{"formula": "KCd(NO2)3", "sg": "R3", "xc": "DFT-r2SCAN", "bulk modulus [GPa]": 35}
{"formula": "tetragonal La₂Ni₄RhSb₃", "sg": "P-4m2, no. 115", "xc": "DFT-r2SCAN", "interband ε2 (3 eV)": 11, "interband ε2 (5 eV)": 8.9}